DFT results

* Ta(110) (clean surface), surface Ta atom (bonded to 10 Ta, and to In of the adsorbate; level with the adsorbate-free surface's top heavy atom; one of 3 alike) beside reacted InMe3 (split into CH3In (on Ta) and 2 × CH3 (on Ta)), surface coverage 0.81 nm⁻²: r2SCAN ΔSCF on r2SCAN+rVV10 geometries (remark: its lab check passed, but had no case like this; other products may be lower) Ta 4f7/2 binding energy (referenced to the Fermi level, calibrated to one measured line) 21.86 eV, Ta 4f7/2 CLS relative to the substrate component 0.29 eV, Ta 4f7/2 core-level shift excluding final-state screening, relative to the same line of the substrate 0.38 eV, final-state contribution to the Ta 4f7/2 core-level shift relative to the substrate peak -0.09 eV